DFT results

MACE-MPA-0 (machine-learned potential) gives zincblende Si0.5Sn0.5 an energy relative to the C222 structure of -157.2 meV/atom.